With r2SCAN meta-GGA, we obtain for a neutral missing Nb atom (v$_{\mathrm{Nb}}$) in WC-type niobium nitride in P-6m2, hexagonal (supercell of 36 atoms) an electronic DOS in a window of about ±0.4 eV centered on the Fermi energy of 0.195 states/eV per atom. Calculations on a neutral missing Al atom (v$_{\mathrm{Al}}$) (site 3 of 4) in Ti$_{3}$Al$_{5}$ in Pmmm, orthorhombic (supercell of 32 atoms) with DFT (PBE) yield an electronic DOS in a window of about ±0.4 eV centered on the Fermi energy of 0.657 states/eV per atom. Calculations on Ti$_{2}$ReB$_{2}$ in P4/mbm, tetragonal with r2SCAN+rVV10 yield an electronic DOS in a window of about ±0.4 eV centered on the Fermi energy of 0.273 states/eV per atom. Calculations on a neutral missing Ge atom (v$_{\mathrm{Ge}}$) in Zr$_{3}$Ag$_{4}$Ge$_{2}$ in P31m, trigonal (supercell of 27 atoms) with DFT (PBE) yield an electronic DOS in a window of about ±0.4 eV centered on the Fermi energy of 0.578 states/eV per atom. With r2SCAN+rVV10, we obtain for thorium diantimonide in Cmme, orthorhombic (+1.5% biaxial strain in the (110) plane) an electronic DOS in a window of about ±0.4 eV centered on the Fermi energy of 0.401 states/eV per atom. Calculations on purple plague (AuAl$_{2}$) with revPBE yield an electronic DOS in a window of about ±0.4 eV centered on the Fermi energy of 0.301 states/eV per atom. Calculations on Ta2VC3 in P-3m1 with r2SCAN meta-GGA yield an electronic DOS in a window of about ±0.4 eV centered on the Fermi energy of 0.398 states/eV per atom. With WC, we obtain for NbTaAl6 in Cmmm an electronic DOS in a window of about ±0.4 eV centered on the Fermi energy of 0.179 states/eV per atom.